DFT results

DFT-HSE06 run on W4Sb2Se11 (space group P1) finished: calculated band gap Eg = 1.6 eV
DFT-r2SCAN run on ZrFeSn2 (space group Pbam) finished: calculated band gap Eg = 0.0 eV
HSE06+D3 run on Au3CuTeSe (space group R3m) finished: calculated band gap Eg = 2.1 eV
r2SCAN+rVV10 run on Ag2ScCl7 (space group P-1) finished: calculated band gap Eg = 0.1 eV
DFT-r2SCAN run on Ti13Ga3B20 (space group Pmmm) finished: calculated band gap Eg = 0.0 eV
DFT-HSE06 run on Be13C5N2 (space group P-3m1) finished: calculated band gap Eg = 1.8 eV
DFT-HSE06 run on Cd15Hg14Ag6Pd12S10 (space group P-4m2) finished: calculated band gap Eg = 0.0 eV
DFT-r2SCAN run on copper nickel fluoride (CuNiF8) (space group C2) finished: calculated band gap Eg = 0.2 eV
DFT-HSE06 run on sodium strontium ruthenium oxide (NaSr3RuO6) (space group R-3c) finished: calculated band gap Eg = 2.9 eV
DFT-r2SCAN run on CuPd2F6 (space group P21/c) finished: calculated band gap Eg = 1.3 eV
DFT-r2SCAN run on zinc indium niobium nitride (Zn2In2NbN5) (space group C2) finished: calculated band gap Eg = 1.6 eV
DFT-r2SCAN run on tantalum silicide (TaSi) (space group C2/m), non-spin-polarized finished: calculated band gap Eg = 0.0 eV
DFT-HSE06 run on Mn2Be2Zn9As2Te10 (space group P-4m2) finished: calculated band gap Eg = 1.4 eV
DFT-r2SCAN run on indium aluminum nitride (In2AlN2) (space group P-4) finished: calculated band gap Eg = 0.0 eV
DFT-HSE06 run on Mg2SiO4 (space group Pmma) finished: calculated band gap Eg = 6.5 eV; vs observed: Mg2SiO4 (forsterite, Pnma): band gap 8.4 eV (single crystal)
DFT-HSE06 run on palladium hafnium oxide (PdHfO2) (space group R-3m) finished: calculated band gap Eg = 0.5 eV